Calculated properties

crystal & space group & system & method & remark & result & lab value \\
\hline
MgCd4ZnSe6 & Cm & neutral Cd vacancy (site 4 of 4), 36-atom cell & DFT-r2SCAN & doubtful: the moment doesn't fit the electron count, so bands are partly filled on this k-mesh & total spin magnetic moment of the cell 1.11 μB; largest on-site spin moment 0.179 μB & - \\
GaAl$_3$As$_3$Bi & No. 160 & - & DFT-r2SCAN & - & length of lattice vector a 4.127 Å; unit-cell parameter c 40.60 Å & - \\
Sb2Se2Te & R3m & sheet, 1 layer & PBE+D3(BJ) & - & average nearest-neighbour interatomic distance 2.905 Å; separation of the outermost nuclei along the surface normal 6.985 Å; length of lattice vector a 4.087 Å & - \\
In2SeS & P-3m1 & - & PBE+D3(BJ)-ATM & - & harmonic average of the effective mass of holes over crystal directions 0.188 mₑ & - \\
Ga4TeSe2S & P3m1 & neutral Ga-on-Se antisite (site 1 of 2), 32-atom cell & r2SCAN+rVV10 & doubtful: the moment doesn't fit the electron count, so bands are partly filled on this k-mesh & total spin magnetic moment of the cell 0.778 μB; largest on-site spin moment 0.156 μB & - \\
(001) rock-salt InAs surface & No. 225 & 11.3 Å film & PBE+D3(BJ) & - & average DOS within approximately ±0.2 eV of the Fermi level 0.497 states/eV per atom & - \\
GaAl$_6$As$_5$Sb$_2$ & No. 8 & - & HSE06@PBE & - & calculated largest eigenvalue gap in the neighborhood of the Fermi level 0.872 eV; calculated gap between the highest occupied and lowest unoccupied levels 0.872 eV & - \\
(11$\bar{2}$0) HfWC surface & No. 156 & 6.2 Å film & DFT-PBEsol & - & γ$_{surf}$ 3.28 J/m2 & - \\
wurtzite ZnO & P63mc & N substituting for O, 25% N & DFT-PBEsol & doubtful & total spin magnetic moment of the cell 0.193 μB; largest on-site spin moment 0.101 μB & - \\
YCrO$_3$ & No. 62 & - & RPBE & not the ground state & largest on-site spin moment 2.738 μB & ordered moment 2.96 μB (for Cr, 4.2 K) \\
MgO & Fm-3m & - & revPBE & - & calculated energy gap 4.59 eV & band gap 7.8 eV (magnesia) \\
InAlS$_3$ & No. 148 & - & HSE06@PBE & - & calculated energy gap 2.17 eV & - \\